Calculated properties

Task: estimate the r²SCAN result for VFe4 (I4/m).
Answer: C16 12.7 GPa

Task: estimate the r²SCAN result for ZrCrAgS<sub>4</sub> (Imma).
Answer: pressure coefficient of the band gap dE_g/dP -28.5 meV/GPa, calculated dE_g/d ln V 2.25 eV, calculated derivative of the smallest direct gap with respect to ln V 2.25 eV, fractional change in magnetic moment per fractional change in volume 0.42 and inverse volume compressibility 79.0 GPa

Q: What does r²SCAN+rVV10 give for Bi<sub>3</sub>SeS<sub>3</sub> (P2<sub>1</sub>/m)?
A: The average Bader volume of Bi is 23.9 Å3, the average Bader volume of Se is 28.4 Å3 and the average Bader volume of S is 31.4 Å3.

Q: What does r²SCAN give for Ag<sub>7</sub>Pd<sub>2</sub>Ba<sub>3</sub> (R-3m)?
A: The hyperbolic bandwidth is 0.00 eV and the ⟨ε<sub>2</sub>^inter⟩ (800–2500 nm) is 36.

Task: estimate the r²SCAN result for Rb4TiO4 (P-1).
Answer: electron mass 27° off the [10−1] direction 0.52 m_e, electron effective mass at 21° from the normal to the ac plane 0.57 m_e and electron mass 6° off the [101] direction 0.61 m_e

Task: estimate the r²SCAN result for AuTa<sub>5</sub> (Cmmm).
Answer: rigidity modulus 61.0 GPa, Young's modulus of elasticity 167 GPa, Poisson ratio 0.37, calculated density 17.2 g/cm³, inverse volume compressibility 209 GPa and A^U 0.75

Task: estimate the r²SCAN+rVV10 result for Zn<sub>2</sub>LiCsBr<sub>6</sub> (C2/c).
Answer: ΔH<sub>f</sub> -1.34 eV atom⁻¹

Task: estimate the r²SCAN result for MnRb<sub>2</sub>H<sub>5</sub> (P4/mmm).
Answer: mean Bader effective charge Q<sub>B</sub> of Rb 0.81 e, mean Bader effective charge Q<sub>B</sub> of Mn 1.15 e and mean Bader effective charge Q<sub>B</sub> of H -0.55 e

Q: What does r²SCAN give for Ga<sub>3</sub>ZnAg (Cmcm)?
A: The reflectance (λ = 450 nm) is 79 %, the reflectance (λ = 550 nm) is 78 %, the reflectance (λ = 633 nm) is 78 % and the reflectance (λ = 650 nm) is 77 %.

Task: estimate the r²SCAN result for Cu<sub>2</sub>PdY<sub>8</sub> (C2/m).
Answer: magnetic moment per atom 0.08 Bohr magnetons per atom

Task: estimate the r²SCAN result for Mo<sub>5</sub>W<sub>7</sub> (C2/m) (remark: metallic, and in good metals electrons carry most of the heat).
Answer: B/G ratio 2.05, longitudinal wave speed c<sub>L</sub> 5.66 km s⁻¹, transverse acoustic velocity 3.07 km s⁻¹, Debye-averaged speed of sound 3.43 km s⁻¹, Debye characteristic temperature 407 K and minimal lattice thermal conductivity (k<sub>min</sub>) 1.0 W/(m K)

Q: What does r²SCAN give for Ni<sub>2</sub>VMg (P4/mmm) (remark: With all its spins parallel, the crystal lies 6.4 meV per spin above this order in r2SCAN, which is far less than in the model. So its spins don't follow the model, and none of these values can be relied on)?
A: The mean V spin moment together with the spin it induces in its surroundings is 0.63 μB.

Task: estimate the r²SCAN result for Zr<sub>2</sub>CO (C2/c).
Answer: ρλ product along the least favorable axis 27.0 ×10⁻¹⁶ Ω m²

Q: What does r²SCAN+rVV10 give for AgTl<sub>2</sub>I<sub>3</sub> (R-3)?
A: The C11 is 33.5 GPa, the C12 is 15.1 GPa, the C13 is 15.3 GPa, the C33 is 45.5 GPa, the C44 is 7.7 GPa and the C14 is -1.2 GPa.

Task: estimate the r²SCAN result for SnGa<sub>2</sub>La (P4/mmm).
Answer: modulus of the gallium nuclear quadrupole coupling e²Qq/h 25.8 MHz, highest-frequency Ga NQR line 13.0 MHz, principal component of the electric field gradient at the tin site 18.5 ×10²¹ V/m² and tin electric field gradient (EFG) asymmetry parameter 0.00

Task: estimate the r²SCAN+U shifted to the HSE06 gap result for YTi(PO4)2 (C2).
Answer: long-wavelength refractive index 1.75, electronic dielectric constant 3.06, RI at 589 nm 1.77, optical anisotropy Δn in the long-wavelength limit 0.078, Δn(589 nm) 0.085 and Abbe's number 49

Q: What does r²SCAN give for Co<sub>8</sub>Nb<sub>3</sub>Mg (P3m1)?
A: The magnetic moment per atom is 1.13 Bohr magnetons per atom.

Q: What does r²SCAN give for Pd<sub>5</sub>LaCaP<sub>2</sub> (P4/mmm)?
A: The nearest-neighbour spacing d(P–P) is 2.31 Å, the nearest-neighbour bond length d(Pd–P) is 2.42 Å, the nearest-neighbour bond length d(Ca–Pd) is 2.93 Å, the nearest-neighbour spacing d(Pd–Pd) is 2.93 Å and the nearest-neighbour bond length d(La–Pd) is 3.15 Å.

Task: estimate the r²SCAN+rVV10 result for PoCl<sub>6</sub>F<sub>2</sub> (P-1).
Answer: hole effective mass at 2° from the a axis 2.1 m_e and hole effective mass at 3 degrees from the crystallographic c direction 32 m_e

Q: What does r²SCAN shifted to the HSE06 gap give for Rb<sub>3</sub>PuO<sub>4</sub>(OH)<sub>2</sub>·H<sub>2</sub>O (P2<sub>1</sub>/c)?
A: The refractive index n for 589 nm light polarised nearly normal to the b–c plane is 1.72, the refractive index at 589 nm for light polarized along b is 1.77 and the n (λ = 589 nm, E at 3° to c) is 1.85.

Q: What does r²SCAN+rVV10 give for Y<sub>2</sub>Rb<sub>2</sub>TeSe<sub>3</sub> (P3m1)?
A: The ΔH<sub>f</sub> is -1.93 eV atom⁻¹.

Q: What does r²SCAN give for Ti2Fe3Al (P4/mmm)?
A: The absorptive part of the interband relative permittivity at 0.5 eV is 14, the absorptive part of the interband relative permittivity at 0.75 eV is 12, the absorptive part of the interband relative permittivity at 1 eV is 6.6, the absorptive part of the interband relative permittivity at 1.25 eV is 12, the absorptive part of the interband relative permittivity at 1.5 eV is 21 and the absorptive part of the interband relative permittivity at 2 eV is 27.

Task: estimate the r²SCAN result for NiPdGe (P-62m).
Answer: absorptive part of the interband relative permittivity at 0.5 eV 34, absorptive part of the interband relative permittivity at 0.75 eV 24, absorptive part of the interband relative permittivity at 1 eV 30, absorptive part of the interband relative permittivity at 1.25 eV 38, absorptive part of the interband relative permittivity at 1.5 eV 31 and absorptive part of the interband relative permittivity at 2 eV 19

Q: What does r²SCAN+rVV10 give for VPbRbS<sub>4</sub> (P2<sub>1</sub>/m)?
A: The electron effective mass along a direction 3° from [100] is 1.9 m_e, the effective mass of electrons along the crystallographic b axis is 2.7 m_e and the electron effective mass in a direction tilted 3 degrees from the perpendicular to the ab plane is 39 m_e.